| Compound | Space group | System | Functional | Remark | Energy relative to the P6̄m2 ordering with 0% unlike pairs [meV atom⁻¹] |
|---|---|---|---|---|---|
| Hf4TeS | P-6m2 | P-6m2 order with 50% unlike pairs | DFT-HSE06 | doubtful: it includes the strain energy of another functional's geometry | 45.34 |
| ordered W₀.₅Mo₀.₅S₂ | Pmmn | - | rev-vdW-DF2 | - | -2.250 |
| Ba₂Cu₂BiAs | Pmmn | - | DFT-PBEsol | - | -17.66 |